Q: What does r2SCAN give for a neutral In antisite on the Ga site (site 2 of 2) in monoclinic ScInGaN₃ [C2] (pure-element reservoirs, 36-atom supercell)?
A: The ΔEf is 0.5 eV.

Task: estimate the r2SCAN+SOC result for a neutral Hf vacancy in HfTa2MoC4 [I-4m2] (32-atom cell, from the pure elements).
Answer: ΔEf 4.6 eV

Q: What does SevenNet-0 (machine-learned potential) give for a neutral Ge-on-Ni antisite (4-fold site) in Y2Ni3IrGe4 [P-4m2] (30-atom cell, from the pure elements)?
A: The ΔEf is 1.0 eV.

Task: estimate the MACE-MPA-0 (machine-learned potential) result for a neutral Au vacancy defect in cubic Ti₂MoAu [Fm3̄m] (pure-element reservoirs, 32-atom supercell).
Answer: ΔEf 2.5 eV

Task: estimate the r2SCAN+rVV10 result for a neutral Ir-on-Cr antisite in CrIr2Rh [P4/mmm] (32-atom cell, from the pure elements).
Answer: ΔEf 1.0 eV

Q: What does PET-OMat-S (machine-learned potential) give for a neutral Rh vacancy in CaRh4P3 [P4/mmm] (32-atom cell, from the pure elements)?
A: The ΔEf is 1.6 eV.

Task: estimate the r2SCAN+SOC result for a neutral Zr vacancy defect (site 1 of 3) in orthorhombic YZr₅Zn₆ [Immm] (pure-element reservoirs, 24-atom supercell) (remark: doubtful: it includes the strain energy of another functional's geometry).
Answer: ΔEf 2.1 eV

Task: estimate the SevenNet-0 (machine-learned potential) result for a neutral Ni vacancy defect in tetragonal Rh₃Ni [I4/mmm] (32-site supercell, μ_Rh at the Rh-rich limit).
Answer: ΔEf 1.4 eV

Q: What does PET-OMat-S (machine-learned potential) give for a neutral Mn vacancy defect in cubic WMn₂Ga [Fm3̄m] (pure-element reservoirs, 32-atom supercell)?
A: The ΔEf is 1.5 eV.

Q: What does PBEsol give for a neutral Ca antisite on the Y site in tetragonal CaYPt₂ [P4/mmm] (pure-element reservoirs, 32-atom supercell)?
A: The ΔEf is 0.8 eV.

Q: What does rSCAN give for a neutral Ge antisite on the Se site (site 1 of 3) in monoclinic SnGe₇Se₃Te₅ [Pm] (pure-element reservoirs, 32-atom supercell) (remark: doubtful: it includes the strain energy of another functional's geometry)?
A: The ΔEf is 1.8 eV.

Q: What does PBEsol give for a neutral N interstitial in Rh3Cu5 [R-3m] (32-atom cell, Rh-rich)?
A: The ΔEf is 0.5 eV.